Within r2SCAN with spin-orbit coupling, ScTlPo2 (R-3m) is found to have an E_inv (r2SCAN, negative for inverted bands) of -0.03 eV.

Pb2GeSe3 (P-3m1) was studied in r2SCAN with spin-orbit coupling, where its E_inv (r2SCAN, negative for inverted bands) equals -0.01 eV.

Li2AuSb (F-43m) was studied in r2SCAN with spin-orbit coupling, where its E_inv (r2SCAN, negative for inverted bands) equals -0.73 eV.

Within r2SCAN with spin-orbit coupling, chalcopyrite CdSnAs2 is found to have an E_inv (r2SCAN, negative for inverted bands) of -0.08 eV.